Simulation summary

CdO₆Pt₃ in #65, T = 300 K by r2SCAN => third-order force as a percentage of the second-order force for classical thermal displacements 12, % of heat-carrying phonon scattering from 4ph processes 5, coherences' conductivity κ_C as a percentage of total lattice thermal conductivity 0.00
BeLiP in #129 by r2SCAN => ion-clamped dielectric constant 7.49, ionic dielectric constant 7.08, real part of the refractive index 2.74, birefringence Δn 0.302, below-gap reflectance 0.216, electronic part of the polarisability (α_el) 6.38 Å³ per formula unit